First-principles data

MnGe (P213), (100) surface, ending in Mn over Ge; r2SCAN; electron work function: 4.26 eV
Bi3Sc4Te (No. 65), (010) face, terminated by Sc2Bi2 over Sc2BiTe; r²SCAN+rVV10; electron work function: 3.89 eV
Ba2LaB18 (P4/mmm), (001) surface, ending in B over 4 B, B and La; r2SCAN; electron work function: 3.26 eV
copper germanium sulfide (No. 44), (101) face, terminated by 2 Cu over Ge; r2SCAN; electron work function: 4.78 eV
BaGe (Cmcm), (001) surface, ending in BaGe over BaGe; r2SCAN; electron work function: 2.43 eV
CoPt7 (Fm-3m), (110) surface, ending in CoPt3 over 4 Pt; r2SCAN; electron work function: 4.98 eV
Al2Tb3 (No. 136), (100) face, terminated by 2 Tb over 2 Al; r2SCAN; electron work function: 3.15 eV
InLu2 (No. 194), (0001) face, terminated by LuIn over Lu; r2SCAN; electron work function: 3.68 eV